Simulation summary

r2SCAN+rVV10 gives a bilayer of GaSe-type Ga2SeTe (Se-Ga-Ga-Te from the bottom) with its upper layer shifted 5/6 of the cell's long diagonal from AbbA AccA stacking (sites lettered from the bottom, anions in capitals, AbbA BaaB is at 1/3) (remark: not checked against measurements) an energy relative to AbbA BaaB stacking of 47.31 meV per unit cell, an interlayer spacing between the facing atomic planes of 3.825 Å and an electrostatic potential step (vacuum above minus below) of 702.2 mV.

r2SCAN+rVV10 predicts that a bilayer of GaSe-type Ga2SSe (S-Ga-Ga-Se from the bottom) on GaSe-type Ga2SSe (Se-Ga-Ga-S from the bottom) with its upper layer shifted 1/6 of the cell's long diagonal from AbbA AccA stacking (sites lettered from the bottom, anions in capitals, AbbA BaaB is at 1/3) (remark: not checked against measurements) has an energy relative to AbbA BaaB stacking of 43.81 meV per unit cell and an interlayer spacing between the facing atomic planes of 3.550 Å.

DFT (LDA) gives an antiparallel bilayer of GaSe-type AlSe on GaSe in AbbA CbbC stacking (registry given bottom first, anions in caps, strained to a shared lattice constant a) (remark: not checked against measurements) an energy relative to AbbA BaaB stacking of 2.54 meV per unit cell, an interlayer spacing between the facing atomic planes of 3.123 Å, an electrostatic potential step (vacuum above minus below) of 63.7 mV, an interlayer shear mode of rigid layers of 14.6 cm-1 and an interlayer breathing mode of rigid layers of 25.6 cm-1.

r2SCAN+rVV10 predicts that an antiparallel bilayer of GaSe-type AlS in AbbA AccA stacking (sites labeled bottom to top, uppercase for anions and lowercase for cations) (remark: not checked against measurements) has an energy relative to AbbA BaaB stacking of 56.43 meV per unit cell and an interlayer spacing between the facing atomic planes of 3.838 Å.

HSE06-D3(BJ) on r2SCAN+rVV10 geometries predicts that a bilayer of GaSe-type GaInSe2 (Se-In-Ga-Se from the bottom) on GaSe-type GaInSe2 (Se-Ga-In-Se from the bottom) in AbbA AccA stacking (sites labeled bottom to top, uppercase for anions and lowercase for cations) (remark: not checked against measurements; sensitive to the layer spacing, which this method didn't relax) has an energy relative to AbbA BaaB stacking of 113.85 meV per unit cell.

r2SCAN+rVV10 predicts that a bilayer of GaSe-type In2SeTe (Se-In-In-Te from the bottom) in AbbA AccA stacking (sites labeled bottom to top, uppercase for anions and lowercase for cations) (remark: not checked against measurements) has an energy relative to AbbA BaaB stacking of 90.76 meV per unit cell, an interlayer spacing between the facing atomic planes of 4.050 Å and an electrostatic potential step (vacuum above minus below) of 580.1 mV.

optB86b-vdW predicts that a bilayer of GaSe-type GaInS2 (S-In-Ga-S from the bottom) on GaSe-type GaInS2 (S-Ga-In-S from the bottom) midway between AbbA BaaB and AbbA CbbC stacking (sites labeled bottom to top, uppercase for anions and lowercase for cations) (remark: not checked against measurements) has an energy relative to AbbA BaaB stacking of 15.19 meV per unit cell and an interlayer spacing between the facing atomic planes of 3.124 Å.

DFT (LDA) gives a bilayer of GaSe-type GaInS2 (S-In-Ga-S from the bottom) on GaSe in AbbA CbbC stacking (registry given bottom first, anions in caps, strained to a shared lattice constant a) (remark: not checked against measurements) an energy relative to AbbA BaaB stacking of 3.04 meV per unit cell, an interlayer spacing between the facing atomic planes of 2.961 Å, an electrostatic potential step (vacuum above minus below) of 287.7 mV, an interlayer shear mode of rigid layers of 14.9 cm-1 and an interlayer breathing mode of rigid layers of 25.0 cm-1.